First-principles data

Q: What does PET-OMat-S (machine-learned potential) give for a neutral Rh-on-Si antisite (9-fold site) in HfRh6Si4 (No. 187) (33-atom cell, chemical potentials of the pure elements)?
A: The energy of formation is 4.89 eV.

Q: What does HSE06 give for the neutral S self-interstitial in AuLaS2 (No. 7) (32-atom cell, chemical potentials of the pure elements)?
A: The energy of formation is 0.19 eV.

Q: What does vdW-DF2 give for a neutral Sb-on-As antisite (site 3 of 4) in As4BGa4Sb (No. 160) (40-atom cell, chemical potentials of the pure elements)?
A: The energy of formation is 0.60 eV.

Q: What does PET-OMat-S (machine-learned potential) give for a neutral Mo vacancy in MoN5Ta2W2 (No. 187) (40-atom cell, chemical potentials of the pure elements)?
A: The energy of formation is -1.51 eV.